DFT (PBEsol) run on Sn2MgPbSeS3 (Cm) finished: ⟨dNN⟩ (Mg site, 6-fold coordination) = 2.703 Å
r2SCAN meta-GGA run on V3MgO8 (C2/m) finished: ⟨dNN⟩ (Mg site, 6-fold coordination) = 2.100 Å